Crystal; System; Theory; net spin magnetization summed over all Au sites [electrons]; net spin magnetization summed over all C sites [electrons]; net spin magnetization summed over all Si sites [electrons]
diamond cubic Si; (Au_Si–C_Si) defect complex, q = -1, S = 1, approx. C3v; DD-PBE0 on HSE06 geometries; 0.36; 0.03; 1.61